Simulation summary

KCrS2 in R3m | PBEsol+DMFT | largest persistent d-electron local moment in the paramagnet: 3.146 μB | largest equal-time local magnetic moment of any d shell: 3.346 μB
1T-NbSe2 | PBEsol+DMFT | largest persistent d-electron local moment in the paramagnet: 0.153 μB | largest equal-time local magnetic moment of any d shell: 1.707 μB | quasiparticle mass renormalization: 1.123
MoGe5N8 in Pm, dopant pair: middle | PBEsol+DMFT | largest persistent d-electron local moment in the paramagnet: 2.264 μB | largest equal-time local magnetic moment of any d shell: 2.626 μB
ilmenite-type ZnTiO3 in R-3 | PBEsol+DMFT | largest persistent d-electron local moment in the paramagnet: 0.019 μB | largest equal-time local magnetic moment of any d shell: 1.171 μB
Heusler TiCo2Al, W_Ti center, substituted fraction x = 1/8 | PBEsol+DMFT | largest persistent d-electron local moment in the paramagnet: 0.445 μB | largest equal-time local magnetic moment of any d shell: 1.582 μB
Mn3N2 in P4/mmm | PBEsol+DMFT | largest persistent d-electron local moment in the paramagnet: 4.194 μB | largest equal-time local magnetic moment of any d shell: 4.300 μB
CoIn8 in P-62m, (10-10) slab, 6.7 Å slab | PBEsol+DMFT | largest persistent d-electron local moment in the paramagnet: 0.432 μB | largest equal-time local magnetic moment of any d shell: 1.442 μB | quasiparticle mass renormalization: 1.295
VRh3 in Pm-3m | PBEsol+DMFT | largest persistent d-electron local moment in the paramagnet: 0.135 μB | largest equal-time local magnetic moment of any d shell: 1.859 μB | quasiparticle mass renormalization: 1.203
MnRhTe, (110)-oriented film, film thickness ~11 Å, plane indexed on the ordered lattice, Fe replacing the outermost Mn atoms | PBEsol+DMFT | largest persistent d-electron local moment in the paramagnet: 3.994 μB | largest equal-time local magnetic moment of any d shell: 4.082 μB
CaFe2Si2 in I4/mmm | PBEsol+DMFT | largest persistent d-electron local moment in the paramagnet: 1.170 μB | largest equal-time local magnetic moment of any d shell: 2.019 μB | quasiparticle mass renormalization: 2.586
TaWV2S8 in P-6m2 | PBEsol+DMFT | largest persistent d-electron local moment in the paramagnet: 0.563 μB | largest equal-time local magnetic moment of any d shell: 1.837 μB
Ta4NbVN6 in P-6 | PBEsol+DMFT | largest persistent d-electron local moment in the paramagnet: 0.140 μB | largest equal-time local magnetic moment of any d shell: 1.691 μB
IrRhIn2 in Fm-3m, (110) surface, 6.8 Å film | PBEsol+DMFT | largest persistent d-electron local moment in the paramagnet: 0.142 μB | largest equal-time local magnetic moment of any d shell: 1.160 μB | quasiparticle mass renormalization: 1.098
Y2FeGa6 in Fm-3m, (1 1 1) slab, 9.9 Å slab | PBEsol+DMFT | largest persistent d-electron local moment in the paramagnet: 1.324 μB | largest equal-time local magnetic moment of any d shell: 2.058 μB | quasiparticle mass renormalization: 2.038
Cr5S8 in C2/m, Se substituting for S (site 2 of 3), 1 in 16 | PBEsol+DMFT (remark: not the ground state) | largest persistent d-electron local moment in the paramagnet: 3.131 μB | largest equal-time local magnetic moment of any d shell: 3.374 μB
VRuCoNi in Pmmm, Ag substituting for Ru, 25% Ag | PBEsol+DMFT | largest persistent d-electron local moment in the paramagnet: 0.399 μB | largest equal-time local magnetic moment of any d shell: 1.886 μB
Cu3InO6 in Cmmm, Ag_Cu center (4-fold site), substituted fraction x = 1/9 | PBEsol+DMFT | largest persistent d-electron local moment in the paramagnet: 0.427 μB | largest equal-time local magnetic moment of any d shell: 1.013 μB
Mn2Cr3AlS8 in R-3m, Al_Mn[0] center, simulation box of 28 atoms | PBEsol+DMFT | largest persistent d-electron local moment in the paramagnet: 4.731 μB | largest equal-time local magnetic moment of any d shell: 4.761 μB
La2Cu2O5 in C2/m, (1 0 0) slab, 12.2 Å slab | PBEsol+DMFT | largest persistent d-electron local moment in the paramagnet: 0.415 μB | largest equal-time local magnetic moment of any d shell: 0.912 μB | quasiparticle mass renormalization: 1.944
CaFeO2Cl in C2/m, (1 0 0) slab, 4.7 Å slab | PBEsol+DMFT (remark: not the ground state) | largest persistent d-electron local moment in the paramagnet: 4.652 μB | largest equal-time local magnetic moment of any d shell: 4.684 μB
Y2MnNi4P3 in P-4m2, V_Ni[0] center (site 2 of 3), simulation box of 40 atoms | PBEsol+DMFT | largest persistent d-electron local moment in the paramagnet: 3.505 μB | largest equal-time local magnetic moment of any d shell: 3.659 μB
RhCo2Ni2Al5 in P4/mmm, (1 0 1) slab, 5.6 Å slab | PBEsol+DMFT | largest persistent d-electron local moment in the paramagnet: 1.262 μB | largest equal-time local magnetic moment of any d shell: 1.703 μB | quasiparticle mass renormalization: 2.873
SrRuCoO6 in P312 | PBEsol+DMFT | largest persistent d-electron local moment in the paramagnet: 0.849 μB | largest equal-time local magnetic moment of any d shell: 1.835 μB
Li2O in Pnma, Pd substituting for Li (3-fold site), 6.25% Pd | PBEsol+DMFT | largest persistent d-electron local moment in the paramagnet: 0.820 μB | largest equal-time local magnetic moment of any d shell: 0.944 μB
Ti2CrIr in Fm-3m | PBEsol+DMFT | largest persistent d-electron local moment in the paramagnet: 0.806 μB | largest equal-time local magnetic moment of any d shell: 2.126 μB | quasiparticle mass renormalization: 1.491
Mg4NiO5 in C2/m, Fe_Ni center, substituted fraction x = 1/5 | PBEsol+DMFT | largest persistent d-electron local moment in the paramagnet: 3.840 μB | largest equal-time local magnetic moment of any d shell: 3.859 μB
Ti3RhZn2 in P4mm, (110) surface, 6.6 Å film | PBEsol+DMFT | largest persistent d-electron local moment in the paramagnet: 0.663 μB | largest equal-time local magnetic moment of any d shell: 1.825 μB | quasiparticle mass renormalization: 1.482
Ni5In3 in Cmmm | PBEsol+DMFT | largest persistent d-electron local moment in the paramagnet: 0.115 μB | largest equal-time local magnetic moment of any d shell: 0.998 μB | quasiparticle mass renormalization: 1.488
HfVPd3Te10 in P1 | PBEsol+DMFT | largest persistent d-electron local moment in the paramagnet: 1.174 μB | largest equal-time local magnetic moment of any d shell: 2.144 μB
Sr3Mn2FeO9 in P3m1, Rb substituting for Sr (site 2 of 3), 1 in 9 | PBEsol+DMFT | largest persistent d-electron local moment in the paramagnet: 3.350 μB | largest equal-time local magnetic moment of any d shell: 3.550 μB
ScHfMn4 in F-43m, Re substituting for Mn, 1 in 16 | PBEsol+DMFT | largest persistent d-electron local moment in the paramagnet: 0.836 μB | largest equal-time local magnetic moment of any d shell: 2.188 μB
triclinic CuWO4, Ca_W center, substituted fraction x = 1/4 | PBEsol+DMFT (remark: not the ground state) | largest persistent d-electron local moment in the paramagnet: 0.736 μB | largest equal-time local magnetic moment of any d shell: 0.942 μB